DFT results

NaLiTe in Pnma / r2SCAN+rVV10 / bulk modulus 27 GPa